First-principles data

r2SCAN predicts that ScHfIn6 (P4/mmm) has a real part of the dielectric constant at a wavelength of 633 nm of -8.6 and an imaginary permittivity ε″ at 633 nm of 29.
r2SCAN predicts that Nb2RhPt9 (P4/mmm) has a calculated band-gap energy (incl. SOC) of 0.00 eV.
r2SCAN predicts that Ca5Ni2 (C2/c) has a shortest Ca–Ni distance of 2.82 Å.
r2SCAN predicts that Np2Rh3Ir3 (Pmmm) has a number of 6d electrons per neptunium atom in filled states of 2.9, a centroid of the occupied Np 6d PDOS (E_F = 0) of -3.55 eV, a number of 5f electrons per neptunium atom in filled states of 3.9, a centroid of the occupied Np 5f PDOS (E_F = 0) of -1.11 eV, a number of 4d electrons per rhodium atom in filled states of 8.1 and a centroid of the occupied Rh 4d PDOS (E_F = 0) of -2.76 eV.